DFT results

At the DFT (LDA) level, Mn3ZnTe4 [P-43m] (on the lattice of ZnCd3Te4) shows a mean density of states in a window of roughly ±0.2 eV centred on EF of 0.526 states/eV per atom, a spin polarization near EF of -65.57 % and a largest local spin magnetic moment μ_spin of 4.236 μ_B.
At the DFT-r2SCAN level, LiRuCd2 [Fm-3m] (remark: doubtful) shows a mean density of states in a window of roughly ±0.2 eV centred on EF of 0.545 states/eV per atom.
According to DFT-PBEsol, ordered PbZr0.5Ti0.5O3 [P4mm] (remark: without LO-TO splitting) has a highest-frequency Γ mode without LO–TO splitting of 763 cm⁻¹.
At the DFT-PBEsol level, Na2SbNbO6 [R-3] (remark: doubtful) shows an electron effective mass of 0.48 m_e.
At the optB88-vdW level, ordered MoTaS3.5Se0.5 [P3m1] shows a mean density of states in a window of roughly ±0.4 eV centred on EF of 0.338 states/eV per atom.
At the PBE0 level, K3ClI2 [P-3m1] (+1.2% biaxial strain in the (11-20) plane) shows a computed energy band gap of 5.42 eV.
According to DFT-PBEsol, Mn3Ga [Pm-3n] (+1% uniaxial strain along [111]) has a lattice parameter a of 4.484 Å, a density ρ of 8.641 g/cc, a nearest-neighbor distance averaged over all atoms of 2.307 Å, a shortest Ga–neighbor distance in the first coordination shell of 2.503 Å, a distance from Ga to its farthest first-shell neighbor of 2.510 Å and an average lateral strain of -0.354 %. Measurements on unstrained Mn3Ga (tetragonal, I4/mmm) find a density of 7184 kg/m³ (300 K, from X-ray cell).
According to DFT-PBE, ordered Mn3Al0.5In0.5 [Pm-3] has a density ρ of 7.847 g/cc, a nearest-neighbor distance averaged over all atoms of 2.255 Å, a lattice parameter a of 4.638 Å and a ⟨dNN⟩ (Mn site, 14-fold coordination) of 2.697 Å.
At the r2SCAN+rVV10 level, NiPSe3 [R3] (-1.5% biaxial strain in the (0001) plane) shows a lattice strain Δd/d0 of the (0001) planes of 0.817 %.
At the PBE+D3 level, an atomically thin sheet of As (remark: doubtful: it relaxed to a cell whose proportions differ from the given one's by over 8%) shows a CBM depth below vacuum of 3.84 eV.
According to DFT-PBE, RuRhAgAl [F-43m] has a bulk modulus B of 181 GPa.
At the PW91 level, Tl2InSbS4 [P-42m] (remark: doubtful: it includes the strain energy of another functional's geometry) shows a formation energy per atom of -0.24 eV per atom.
At the DFT (LDA) level, TiSiO4 [I-4] (remark: doubtful: it includes the strain energy of another functional's geometry) shows a formation energy per atom of -3.09 eV per atom.
At the MACE-MPA-0 (machine-learned potential) level, Zr4Ni4GeSi3 [Pm] (remark: without LO-TO splitting) shows a highest-frequency Γ mode without LO–TO splitting of 363 cm⁻¹.
At the PET-OMat-S (machine-learned potential) level, BaCd2P2 [P-3m1] shows a volume of 26.2 Å³ per atom.
According to rev-vdW-DF2, Sr2NbSnO6 [P4/mmm] (at 12 GPa) has a total DOS at the Fermi energy of 0.409 states/eV per atom.
At the DFT-r2SCAN level, Ta3Nb5N8 [P3m1] (-2.4% biaxial strain in the (0001) plane) shows a lattice parameter a of 2.877 Å, a c-axis length of 23.26 Å, a density ρ of 11.15 g/cc, a nearest-neighbor distance averaged over all atoms of 2.205 Å, a shortest Ta–neighbor distance in the first coordination shell of 2.201 Å and a distance from Ta to its farthest first-shell neighbor of 2.210 Å.
According to DFT-PBEsol, Zr3N4 [I-43d] has a harmonic mean of the directional hole effective masses of 1.246 m_e.
At the DFT (LDA) level, ordered Zr0.8Hf0.2N [R-3m] shows a mean density of states in a window of roughly ±0.2 eV centred on EF of 0.325 states/eV per atom.
According to WC, ordered Ge1.5Si0.5C [P3m1] has a mean density of states in a window of roughly ±0.2 eV centred on EF of 0.205 states/eV per atom.
At the TPSS level, NbRuO4 [Cmmm] (+1% biaxial strain in the (010) plane) shows a mean density of states in a window of roughly ±0.2 eV centred on EF of 0.640 states/eV per atom.
According to DFT-r2SCAN, ordered Mg0.75Zn0.25O [R-3m] (+0.5% uniaxial strain along [0001]) has a computed direct band gap of 3.804 eV.
According to RPBE, Ru2PtNi [C2/m] (on the lattice of Fe2PtNi) has a mean density of states in a window of roughly ±0.2 eV centred on EF of 1.357 states/eV per atom and an average Fermi velocity of 3.260 10⁵ m/s.
According to DFT (LDA), Au3Ag2Sn [C2/m] (+2.4% biaxial strain in the (001) plane) (remark: doubtful) has an energy relative to the unstrained structure of 14.32 meV per atom.